Within r2SCAN, neutral yttrium on the manganese site in BaYMnS₄ in P2₁/m, monoclinic (28-atom supercell) is found to have a DOS near EF (about ±0.4 eV) of 0.112 states/eV per atom, a spin polarization around the Fermi energy of 97.65 %, a total magnetization of the cell of 12 Bohr magnetons and a largest on-site spin moment of 3.566 Bohr magnetons.
Ag_Au^{×} (next to 1 Ag, 1 Pd and 6 Sn) in Sn8AgAu4Pd3 in #164 (48-atom host supercell) was studied in PBEsol, where its DOS near EF (about ±0.4 eV) equals 0.369 states/eV per atom.
Al_Ga (site 2 of 3) in Ga8NiMg2 in #65 (sublattice concentration 1/24) was studied in HSE06, where its DOS near EF (about ±0.4 eV) equals 0.303 states/eV per atom.
Within PBEsol, Y_Pd in CsCl-type InPd (sublattice concentration 1/16) is found to have a DOS near EF (about ±0.4 eV) of 0.426 states/eV per atom.
Within r2SCAN+rVV10, Fe_Mn in CoIr2Mn in #123 (sublattice concentration 1/8) (remark: doubtful: the run may have ended in a false, metastable or unconverged electronic or spin state) is found to have a DOS near EF (about ±0.4 eV) of 0.989 states/eV per atom, a spin polarization around the Fermi energy of 12.08 %, a total magnetization of the cell of 42.27 Bohr magnetons and a largest on-site spin moment of 3.323 Bohr magnetons.
Within r2SCAN, AlCo8NbTi2 in #69 (remark: doubtful: the average over energy may be far from the value at the Fermi level itself, and can even change the other way) is found to have a DOS near EF (about ±0.4 eV) of 0.872 states/eV per atom.
Ca2Ni6GeC in R-3m was studied in PBEsol, where its DOS near EF (about ±0.4 eV) equals 0.507 states/eV per atom.
Ca5LaAg4Ga2 in I4mm (far pair) was studied in LDA, where its DOS near EF (about ±0.4 eV) equals 0.670 states/eV per atom.
TiAl7 in C2/m was studied in optB86b-vdW, where its DOS near EF (about ±0.4 eV) equals 0.501 states/eV per atom.
Within PBEsol, Ta2Co3Au2 in R-3m is found to have a DOS near EF (about ±0.4 eV) of 0.803 states/eV per atom.
Va_C^{×} (next to 1 Ta and 5 Ti) in Ti3TaC4 in #65 (48-atom host supercell) was studied in r2SCAN+SOC, where its DOS near EF (about ±0.4 eV) equals 0.224 states/eV per atom.
B2 InLa was studied in rev-vdW-DF2, where its DOS near EF (about ±0.4 eV) equals 0.785 states/eV per atom.